Calculated properties

| formula | space group | system | functional | result |
|---|---|---|---|---|
| Mg2LaZn3 | P6/mmm | Cu substituting for Mg, 1 in 12 | r2SCAN | a-axis lattice constant 5.589 angstrom; lattice parameter c 4.438 angstrom; mean dopant-site bond length (CN = 6) 2.648 angstrom; atomic volume change ΔΩ/Ω_0 -1.590 % |
| dimagnesium silicate | P-3m1 | Ta_Mg (site 1 of 2), 1/8 substitution | MACE-MPA-0 (machine-learned potential) | substitution energy E_sub 4.83 eV |